Simulation summary

crystal  space group  case  functional  remark  smallest-magnitude principal component of A(²⁷Al) [MHz]  principal ²⁷Al hyperfine coupling of second-largest magnitude [MHz]  largest-magnitude principal value of the ²⁷Al hyperfine tensor [MHz]
wurtzite AlN  P63mc  C on N's site next to Ca on Al's site, charge +1, spin 1/2, about Cs symmetry, nucleus: Al with 4 N at 1.86 to 1.94 Å, 1.94 Å from the atom with the most spin  DFT-HSE06  this charge is never the stable one; the isotropic part lacks core polarization  -20.2  -22.6  -23.5